Calculated properties

* hexagonal Ag2 Cd1 (space group P6₃/mmc), lattice fixed to that of Cu₂Cd: PBEsol average nearest-neighbor distance 2.582 Å, mean first-shell distance at the Ag site 2.584 Å
* orthorhombic calcium hafnium oxide, (100) plane strained biaxially by +1.5%, remaining dimensions unchanged: LDA average nearest-neighbor distance 2.122 Å, smallest first-neighbour distance of hafnium 2.066 Å, largest Hf–ligand distance in the first coordination shell 2.082 Å